compound & space group & theory & remark & ΔE$_{mix}$ vs. P$\bar{4}$3m Au$_{3}$TaSe$_{4}$ and P$\bar{4}$3m Au$_{3}$TaS$_{4}$ [meV/atom] \\
\hline
Au3TaSe3S & R3m & rSCAN & doubtful: it includes the strain energy of another functional's geometry & -3.607 \\